DFT results

Within HSE06 on r2SCAN geometries, an O atom (bonded to 2 Ga and 1 Zn; 3.60 Å from the defect) at an O vacancy (charge +2; the missing O was bonded to 1 In and 3 Zn; nearest metals Zn at 2.0 Å, Zn at 2.5 Å, In at 2.5 Å, Zn at 2.9 Å and Zn at 3.2 Å) in InGaZnO4 in a low-density amorphous state at 4.75 g/cm³ (remark: such values missed their lab check; a learned potential made the glass) is found to have a C_Q (e²qQ/h) of ¹⁷O of 5.23 MHz.
Within LAK on r2SCAN geometries, an O atom (bonded to 2 Ga and 1 Zn; 3.78 Å from the defect) at interstitial H (charge +1; as a hydroxyl; nearest metals Zn at 2.3 Å, Zn at 2.4 Å, Zn at 2.4 Å, Zn at 2.6 Å and Ga at 3.6 Å) in amorphous gallium zinc oxide with an atomic Ga:Zn ratio of 1:1 (remark: such values missed their lab check; a learned potential made the glass) is found to have a C_Q (e²qQ/h) of ¹⁷O of -5.31 MHz.
Within r2SCAN-D4/SMD//B3LYP-D4, the aqueous oxidation of the Si-Si bond of SiH(OSiH3)2-SiH3 (a cluster model of silicon's native oxide) by H2SO5 (3 more explicit waters, c(etchant) = 1 mol/L, etchant preassembled, oxidation in one step) (remark: this method missed its lab check) is found to have a relative Gibbs energy of the pre-reactive complex (25 °C, separated reactants as zero) of 26.2 kJ/mol, a ΔG‡ relative to separated reactants for 2 Si-O bonds forming, Si-Si bond breaking, O-O bond breaking and 2 H transfers, 25 °C of 82.4 kJ/mol and a relative Gibbs energy of the post-reaction complex (25 °C, separated reactants as zero) of -508.4 kJ/mol.
An O atom (bonded to 4 In; 3.25 Å from the defect) at interstitial H (charge +1; as a hydroxyl; nearest metals Zn at 2.4 Å, In at 2.6 Å, Zn at 2.8 Å, In at 2.9 Å and In at 2.9 Å) in amorphous indium zinc oxide with an atomic In:Zn ratio of 2:1 was studied in DFT (r2SCAN) (remark: not checked against measurements; a learned potential made the glass; without the cell's charged background, about 0.2 eV higher per unit of positive charge; with the core hole its sign may differ), where its initial-state O 1s core-level binding energy shift relative to the O average in the defect-free film equals 0.22 eV and its defect-induced initial-state shift in the O 1s binding energy of the same atom equals 0.24 eV.
Within r2SCAN+rVV10, the reaction O-H* + GaMe2(OiPr) → O-GaMe(OiPr)* + CH4 (first ligand exchange) on hydroxylated β-Ga2O3(010), with 5.8 terminal OH and 5.8 bridging OH per nm² (1.37 nm² cell) (remark: not checked against measurements; a surface atom is also pulled from its site; other bonds change too) is found to have a reaction energy ΔE, separated reactants → separated products of -2.49 eV and an energy required to desorb the gaseous product of 0.13 eV.
Within r2SCAN with HSE06 band edges, Ir_Mg in MgAl2O4 spinel (remark: such peaks were too low in GaN) is found to have an emission peak energy for radiative electron capture in charge state +1 of 2.83 eV.
Si dangling bond back-bonded to two Si and one O near the Al2O3/Si(001) interface (0.6 Å into the Si from interface 2, the lower (001) face of Si against Al2O3, total charge 0, reaction: Si• + NH3 → Si-NH2 + H) was studied in HSE06 + transition-state theory with a kT/h prefactor (remark: one path at one site in one model; the bonds that change differ from those named; the released atom ends up bonded, not free; not checked against measurements), where its log10(k_rev/s⁻¹) with zero-point energy correction at 125 °C equals 0.6 and its log10(k_rev/s⁻¹) with zero-point energy correction at 400 °C equals 5.9.
InGaZnO4 (R3m) with Nb on 6.25% of the In sites (7.7×10²⁰ cm⁻³) (crystal with Ga and Zn in separate layers, periodic array of neutral dopants, at the undoped r2SCAN lattice, site symmetry 3m, no spin-orbit coupling) was studied in LAK on r2SCAN geometries (remark: the same calculation in HSE06 missed its lab check; another form is close in energy, and other methods may prefer it), where its computed energy gap change of the dopant-free host with an equal number of excess electrons in a homogeneous neutralizing background equals 0.010 eV, its optical band gap widening (undoped host, same electron concentration, jellium background) equals 0.990 eV, its m*_opt (undoped host + jellium, same electron concentration) equals 0.393 m₀ and its unscreened plasma energy ħω_p of the undoped host at the same electron density in jellium equals 1.64 eV.
Within rev-vdW-DF2, Nb in place of one Cu atom 2.1 Å below the Cu(111) surface is found to have a Δz of Nb from the topmost clean-surface atoms (positive outward) of -1.92 Å, a deviation of the niobium atom from the regular lattice position of 0.13 Å, a distance from the niobium atom to its nearest copper neighbor of 2.58 Å, a net charge on niobium (Bader partitioning) of 0.98 e and a maximum host-atom displacement of 0.18 Å.
Within r2SCAN ΔSCF on r2SCAN+rVV10 geometries, an N atom (in C2H6NSb; bonded to 2 C and Sb) of the adsorbed product of the step O-Sb(NMe2)2* + H → O-Sb(NMe2)* + HNMe2 (earlier: Sb(NMe2)3 binds at O-H and loses NMe2 as HNMe2) on α-cristobalite SiO2(101) with 4.9 Q³ silanols/nm² (coverage 0.61 × 10¹⁴ cm⁻²) (remark: not checked against measurements; the product may have lower forms; less sure, as electrons probably drifted into a level that the hole pulls down) is found to have a core-level N 1s binding-energy shift (relative to N bonded to 2 C and Sb in gaseous Sb(NMe2)3) of 0.37 eV and a final-state (screening) part of the N 1s shift (relative to N bonded to 2 C and Sb in gaseous Sb(NMe2)3) of -0.64 eV.
the gas-phase reaction [IrCl(PF3)2]2 → 2 IrCl(PF3)2 was studied in a collision-limit estimate on r2SCAN-D4//PBE0-D3(BJ) (remark: not checked against measurements), where its log10(k∞,max/s⁻¹) at 200 °C equals -2.9, its log10(k∞,max/s⁻¹) at 300 °C equals 1.0 and its log10(k∞,max/s⁻¹) at 400 °C equals 3.8.
Within r2SCAN+rVV10, an As dangling bond (back-bonded to two Ga) near the Al2O3/As-terminated GaAs(001) interface (0.7 Å into the GaAs from interface 1, the upper As-terminated (001) face of GaAs against Al2O3, total charge 0, reaction: As• + H2 → As-H + H) (remark: one path at one site in one model; not checked against measurements) is found to have a total-energy change from separated reactants to separated products of 1.76 eV.
Within PBEsol on HSE06 geometries, Nb on Zr's site next to a vacancy of O in monoclinic ZrO2 in P21/c (charge 0, spin 1/2, on the O site with 4 Zr at a mean 2.21 Å, about C1 symmetry, nucleus: Zr with 7 O at 2.05 to 2.27 Å, 3.57 Å from the atom with the most spin) is found to have a N↑ − N↓ in the atom's Voronoi cell of 0.006 electrons.
Within RPBE//rev-vdW-DF2, SiH3Cl(ads) on Mo3Si(110) with Si termination and a precoverage of 8.9 Si/nm² (1.35 nm² surface supercell) (remark: the same calculation in rev-vdW-DF2 missed its lab check on clean surfaces; it binds differently on the clean surface) is found to have a weakening of adsorption relative to the clean surface (positive if weaker) of 1.07 eV.
Within TASK on r2SCAN geometries, ZnTe (F-43m) with P on 6.25% of the Te sites (1.1×10²¹ cm⁻³) (periodic array of neutral dopants, at the undoped r2SCAN+rVV10 lattice, no spin-orbit coupling) (remark: the same calculation in HSE06 missed its lab check) is found to have a computed ΔEg (undoped host, same hole density, jellium background) of 0.024 eV, a shift of the absorption edge to higher energy in the dopant-free host with the same number of holes in jellium of 0.474 eV, a hole optical effective mass (undoped host, same hole concentration, jellium background) of 0.542 m₀ and an unscreened intraband plasma energy ħω_p of the undoped host cell charged with an equal number of holes in jellium of 1.68 eV.
An N atom (bonded to 2 C and Ta, and to Ru of the surface; one of 2 alike) of intact adsorbed Ta(NtBu)(NEt2)3 on bare Ru(0001) (coverage 0.63 per nm²) was studied in RPBE ΔSCF on r2SCAN+rVV10 geometries (remark: its lab check passed, but had no case like this), where its binding energy of the N 1s photoemission line (zero at the Fermi level, calibrated using one measured line) equals 398.08 eV.